First-principles data

r2SCAN+D3(BJ) gives ZrSnS$_{2}$Se$_{2}$ (Cm, monoclinic) (+1.2% (100) biaxial strain) (remark: doubtful) a DOS within ~0.2 eV of E$_{F}$ of 0.077 states/eV per atom.